According to DFT-r2SCAN, tetragonal FeSr2O2F2 [I4/mmm, tetragonal] (-3.6% uniaxial deformation along [110]) has a mean transverse strain of 0.876 %.
At the DFT-r2SCAN level, rhombohedral SnLa2BaO6 [R3, rhombohedral] (-3% uniaxial deformation along [0001]) shows a mean transverse strain of 0.668 %.
According to DFT-r2SCAN, anti-La2O3-type Mg3Sb2 (+1% uniaxial deformation along [0001]) has a mean transverse strain of -0.170 %.
According to DFT-r2SCAN, tetragonal ZnCdS2 [P-4m2, tetragonal] (+1.6% uniaxial deformation along [001]) has a mean transverse strain of -0.675 %.
According to DFT-r2SCAN, tetragonal AlCa3N3 [P4/mmm, tetragonal] (-1% uniaxial deformation along [001]) has a mean transverse strain of 0.279 %.
At the DFT-HSE06 level, tetragonal CdAs2 (cadmium diarsenide) [I4122, tetragonal] (+1.6% uniaxial deformation along [001]) shows a mean transverse strain of -0.578 %.
At the DFT-r2SCAN level, rhombohedral SnPb3MgS5 [R3m, rhombohedral] (-2.4% uniaxial deformation along [0001]) shows a mean transverse strain of 0.836 %.
According to HSE06+D3, trigonal PtHf2S6 [P-3m1, trigonal] (-2% uniaxial deformation along [11-20]) has a mean transverse strain of 0.466 %.
At the DFT-r2SCAN level, trigonal AlGaP2 [P3m1, trigonal] (+2% uniaxial deformation along [11-20]) shows a mean transverse strain of -0.455 %.
According to r2SCAN+rVV10, rhombohedral GeBi2Te4 [R-3m, rhombohedral] (-0.5% uniaxial deformation along [0001]) has a mean transverse strain of 0.102 %.
At the DFT-r2SCAN level, trigonal AlSiCN [P3m1, trigonal] (-0.8% uniaxial deformation along [11-20]) shows a mean transverse strain of 0.145 %.
According to DFT-r2SCAN, Sc2Co3Ga [R-3m] (-0.5% uniaxial strain along [1-100]) has a mean transverse strain of 0.146 %.
According to DFT-r2SCAN, Ta3ZrW2 [P4/mmm] (+2% uniaxial strain along [001]) has a mean transverse strain of -0.574 %.
At the DFT-r2SCAN level, trigonal Al3GaAsSb3 [P3m1, trigonal] (-1.2% uniaxial deformation along [0001]) shows a mean transverse strain of 0.233 %.
At the DFT-r2SCAN level, BaMg5P4 [P-3m1] (+2.25% uniaxial strain along [1-100]) shows a mean transverse strain of -0.649 %.
According to DFT-HSE06, triclinic KB3S5 [P1, triclinic] (-2.4% uniaxial deformation along [010]) has a mean transverse strain of 0.414 %.
According to r2SCAN+D3(BJ), InGaS2 [R3m] (+1% uniaxial strain along [0001]) has a mean transverse strain of -0.077 %.
At the HSE06+D3 level, CdI2-type silicon disulfide [P-3m1, trigonal] (-0.5% uniaxial deformation along [11-20]) shows a mean transverse strain of 0.074 %.
According to DFT-HSE06, rhombohedral SnCdPb3S5 [R3m, rhombohedral] (-0.5% uniaxial deformation along [0001]) has a mean transverse strain of 0.164 %.
According to DFT-r2SCAN, trigonal In3N2P [P3m1, trigonal] (+3% uniaxial deformation along [11-20]) has a mean transverse strain of -0.922 %.
According to DFT-r2SCAN, wurtzite zinc oxide [P63mc, hexagonal] (-1% uniaxial deformation along [1-100]) has a mean transverse strain of 0.368 %.
According to DFT-r2SCAN, PbCdSe2 [R-3m] (+1% uniaxial strain along [0001]) has a mean transverse strain of -0.332 %.
At the DFT-r2SCAN level, rhombohedral Ba4N2HI [R-3m, rhombohedral] (+0.75% uniaxial deformation along [0001]) shows a mean transverse strain of -0.166 %.
According to DFT-r2SCAN, dreyerite (bismuth vanadate) (+4.5% uniaxial deformation along [001]) has a mean transverse strain of -1.510 %.